{"compound": "AbC–BaaB-stacked antiparallel van der Waals heterobilayer of GaSe-type AlSe on PtSe2", "system": "anion positions in capital letters, lowest plane first, strained to remove the lattice mismatch", "method": "DFT-LDA", "remark": "not checked against measurements", "energy relative to AbC AccA stacking [meV per unit cell]": -0.44, "interlayer distance between facing atomic planes [angstrom]": 2.986, "out-of-plane potential difference (top minus bottom, in vacuum) [mV]": 195.4, "interlayer C-mode frequency (rigid-layer approximation) [cm-1]": 16.6, "rigid-layer breathing mode frequency [cm-1]": 29.1}
{"compound": "a bilayer of GaSe-type GaInS2 (S-In-Ga-S from the bottom) on HfSe2 with its upper layer shifted 1/6 of the cell's long diagonal from AbC CbbC stacking", "system": "sites lettered from the bottom, anions in capitals, strained to a common lattice, AbC AccA is at 1/3", "method": "r²SCAN+rVV10", "remark": "not checked against measurements", "energy relative to AbC AccA stacking [meV per unit cell]": 46.48, "interlayer distance between facing atomic planes [angstrom]": 3.453, "out-of-plane potential difference (top minus bottom, in vacuum) [mV]": 411.3}
{"compound": "bilayer of GaSe-type GaInSe2 (Se-Ga-In-Se from the bottom) on ZrSe2 in AbC CbbC stacking", "system": "anion positions in capital letters, lowest plane first, strained to remove the lattice mismatch", "method": "optB86b-vdW", "remark": "not checked against measurements; sensitive to the choice of valence shells", "energy relative to AbC AccA stacking [meV per unit cell]": 80.13, "interlayer distance between facing atomic planes [angstrom]": 3.690}
{"compound": "bilayer of GaSe-type GaInS2 (S-In-Ga-S from the bottom) on SnSe2 in AbC BaaB stacking", "system": "anion positions in capital letters, lowest plane first, strained to remove the lattice mismatch", "method": "rev-vdW-DF2", "remark": "not checked against measurements; sensitive to the choice of valence shells", "energy relative to AbC AccA stacking [meV per unit cell]": 4.98, "interlayer distance between facing atomic planes [angstrom]": 3.043}